Q: What does vdW-DF2 give for orthorhombic C3W4 (Cmmm, No. 65) (remark: doubtful: it includes the strain energy of another functional's geometry)?
A: The formation enthalpy is 0.15 eV atom⁻¹.

Task: estimate the PET-OMat-S (machine-learned potential) result for hexagonal CoGeRe (P63/mmc, No. 194).
Answer: formation enthalpy 0.17 eV atom⁻¹

Task: estimate the GGA-PBEsol result for tetragonal AsBrCd2 (I-42d, No. 122).
Answer: formation enthalpy -0.37 eV atom⁻¹

Q: What does r²SCAN+D3(BJ) give for LiRb2N (P-4m2)?
A: The formation enthalpy is 0.49 eV atom⁻¹.